Calculated properties

crystal & symmetry & case & theory & result & observed \\
\hline
triclinic K$_{2}$AgPbF$_{8}$ & P$\bar{1}$ & - & r²SCAN & electron effective mass in a direction tilted 7 degrees from the perpendicular to the ab plane 4.2 m0; electron effective mass along a direction 7° from [1$\bar{1}$0] 12 m0; electron effective mass along a direction 12° from [110] 38 m0 & - \\
monoclinic Pd$_{8}$As$_{2}$S & C2/m & - & r²SCAN & average net Bader charge per Pd atom 0.00 e; average net Bader charge per As atom 0.20 e; average net Bader charge per S atom -0.42 e & - \\
GdMg2 & Fd-3m & 155Gd Mössbauer spectrum & r²SCAN & Gd isomer shift relative to the SmPd$_{3}$ source 0.31 mm/s; electric quadrupole interaction parameter eQV_zz for gadolinium 2.93 mm/s; electric field gradient V$_{zz}$ at Gd 6.66 ×10²¹ V/m²; quadrupole asymmetry parameter for gadolinium 0.00 & - \\
rhombohedral Sr$_{2}$Pt$_{3}$O$_{8}$ & R$\bar{3}$m & - & HSE & calculated E$_{g}$ (direct) 2.60 eV; calculated E$_{g}$^SOC 2.53 eV; calculated minimum direct band gap with spin-orbit coupling 2.69 eV & - \\
tetragonal Sr$_{2}$Rh$_{3}$CuSn$_{4}$ & P$\bar{4}$m2 & - & r²SCAN & electric field gradient V$_{zz}$ at Sr 1.96 ×10²¹ V/m²; quadrupole asymmetry parameter for strontium 0.51; magnitude of C$_{Q}$(Sr) 14.4 MHz; highest nuclear quadrupole resonance frequency of strontium 2.36 MHz; electric field gradient V$_{zz}$ at Cu 2.37 ×10²¹ V/m²; quadrupole asymmetry parameter for copper 0.00 & - \\
Ca3Au3Al8 & C2/m & - & r²SCAN & imaginary part of the interband dielectric function at 0.5 eV 54; imaginary part of the interband dielectric function at 0.75 eV 37; imaginary part of the interband dielectric function at 1 eV 35; imaginary part of the interband dielectric function at 1.25 eV 31; imaginary part of the interband dielectric function at 1.5 eV 30; imaginary part of the interband dielectric function at 2 eV 25 & - \\
hexagonal Ti$_{2}$PtP$_{2}$ & P6$_{3}$/mmc & - & r²SCAN & ħω_p (intraband, unscreened) 2.49 eV; energy of the lowest plasmon mode 19.59 eV; total solar absorptance of an opaque surface 46 %; visible transmittance T$_{vis}$ at a film thickness of 10 nm 26 %; spectral width of the indefinite-permittivity range 0.00 eV; interband ε$_{2}$ averaged over 800–2500 nm 37 & - \\
monoclinic C$_{16}$H$_{20}$O$_{3}$S & Cc & - & r2SCAN+rVV10 & electron occupation of the 2p subshell per carbon atom 2.9; barycentre of the filled part of the C 2p band referenced to the valence band edge E$_{v}$ -4.79 eV; electron occupation of the 1s subshell per hydrogen atom 0.7; barycentre of the filled part of the H 1s band referenced to the valence band edge E$_{v}$ -5.34 eV; electron occupation of the 2p subshell per oxygen atom 4.7; barycentre of the filled part of the O 2p band referenced to the valence band edge E$_{v}$ -4.10 eV & - \\
La2Y2S3 & C2/m & - & r2SCAN+rVV10 & occupied S 3p band center relative to the Fermi level -4.97 eV & - \\
rhombohedral Sc$_{8}$CTe$_{4}$Se$_{3}$ & R$\bar{3}$m & - & r²SCAN & real permittivity ε′ at 633 nm 1.9; imaginary part of the dielectric function at 633 nm 7.2 & - \\
monoclinic Mg$_{2}$RuZn$_{6}$ & C2/m & - & r²SCAN & average volume per atom 16.1 A^3/atom & - \\
delafossite palladium cobaltate & R$\bar{3}$m & - & r2SCAN+U & electric field gradient V$_{zz}$ at Co 1.21 ×10²¹ V/m²; quadrupole asymmetry parameter for cobalt 0.00; magnitude of C$_{Q}$(Co) 12.3 MHz; highest nuclear quadrupole resonance frequency of cobalt 2.64 MHz; electric field gradient V$_{zz}$ at O 3.50 ×10²¹ V/m²; quadrupole asymmetry parameter for oxygen 0.00 & - \\
LaAu9Ga3 & C2/m & - & r²SCAN & DOS at E$_{F}$ with SOC 0.31 per eV per atom & - \\
monoclinic cadmium metaphosphate & C2/c & - & r²SCAN & modulus of rigidity (G) 24.3 GPa; E 62.8 GPa; Poisson ratio 0.29; mass per unit volume 3.66 g cm⁻³; bulk modulus 48.8 GPa; universal elastic anisotropy (A$_{U}$) 1.6 & CdP2O6 (orthorhombic, P212121): density = 3.88 g/cm³ (X-ray diffraction) \\
monoclinic Pd$_{8}$AuSb$_{2}$ & C2/m & - & r²SCAN & electric field gradient V$_{zz}$ at Sb -9.57 ×10²¹ V/m²; quadrupole asymmetry parameter for antimony 0.87; magnitude of C$_{Q}$(Sb) 126 MHz; highest nuclear quadrupole resonance frequency of antimony 34.0 MHz & - \\
LaCu2Sn2 & P4/nmm & - & r²SCAN & formation enthalpy -0.50 eV per atom & - \\